First-principles data

Nb<sub>2</sub>FeNi<sub>9</sub> (P4/mmm, no. 123) was studied in r2SCAN meta-GGA, where its cell volume per atom equals 11.7 Å^3/atom.
Sc<sub>6</sub>RuIn<sub>2</sub> (P-62m, no. 189) was studied in r2SCAN meta-GGA, where its cell volume per atom equals 22.6 Å^3/atom.